Calculated properties

Compound  Symmetry  System  Functional  Remark  Ionization potential [eV]
BaCaPb  P4/nmm  (101) surface, 4.4 Å film  r2SCAN+rVV10  -  2.47
GaAl4PAs4  Imm2  (100) surface, 6.0 Å film  r²SCAN  -  5.63
CdO  -  (101) film, about 10 Å thick  HLE17  -  7.06
TiGeO4  C2/m, #12  (100) facet, 9.3 Å film  HSE  -  7.24
Cs2AgCl  Cmcm, #63  (001) facet, 9.8 Å film  AM05  -  1.38
CdZn2S3  R3m  (11-20) surface, 5.8 Å film  HSE  -  6.73
Sr2CuGaO3S  P4/nmm, #129  (100) facet, 9.6 Å film  r2SCAN+D4  -  3.07
Rb4OBr2  I4/mmm  (001) surface, 8.5 Å film  LDA  -  2.28
Cu2MoSe4  I-42m  sheet, 4 layers  optB86b-vdW  -  5.38
BiMnO3  Pnma  (001) surface, 8.1 Å film  HSE  -  5.55
ThNI  -  sheet  TASK  -  6.25
AlCl3  R-3, #148  sheet, 3 layers  rVV10  -  7.99
BaSrW2O8  I-4m2, #119  (100) facet, 3.9 Å film  HSE  -  8.14
MgCdTe2  Cm, #8  (010) facet, 11.4 Å film  HLE16  -  6.90
YMoN3  P21/m, #11  (010) facet, 3.6 Å film  r²SCAN  -  4.47
Cd3Hg2S2Te3  R3m, #160  (11-20) facet, 6.6 Å film  HSE  -  5.77
PbO  P212121, #19  (010) facet, 8.2 Å film  HSE  -  4.95
SiSe  Cmc21  sheet, 3 layers  r2SCAN+D4  -  4.88
HgZn3Se4  P3m1, #156  (11-20) facet, 6.1 Å film  GGA-PBEsol  -  5.79
alpha-cristobalite GeO2  P41212  (001) surface, 10.8 Å film  r²SCAN  -  8.34
In5NAs3Sb  R3m, #160  (11-20) facet, 4.2 Å film  r²SCAN  -  5.43
ZrSnS4  P21/m, #11  sheet, 2 layers  optB86b-vdW  -  6.73
Co2P2O7  P21/c, #14  (010) facet, 14.5 Å film  HISS  not the ground state  8.67
KHgTlTe  F-43m, #216  (110) facet, 8.5 Å film  GGA-PBEsol  doubtful: the cells may differ in a second way, such as a distortion that only some of them made, so their differences needn't come from the stated change  3.95
RbCrI3  C2/m  (100) surface, 20.4 Å film  r²SCAN  -  4.24
Ba2HgO2Br2  C2/m, #12  (010) facet, 10.6 Å film  r2SCAN+D4  -  5.24
NbVO5  P21/m, #11  (010) facet, 7.4 Å film  HISS  -  8.67
Tl2PdClBr3  Amm2, #38  (010) facet, 10.1 Å film  HISS  -  6.32
MgCd3SeTe3  P3m1, #156  (11-20) facet, 9.0 Å film  HSE  -  6.11
Nb3TeCl7  P-3m1, #164  sheet, 2 layers  HISS  -  6.04
Sr4O3F2  C2/m, #12  (001) facet, 15.3 Å film  r²SCAN  -  4.79
Cu2GeSSe2  Cmc21, #36  (100) facet, 5.8 Å film  HSEsol+SOC  -  5.89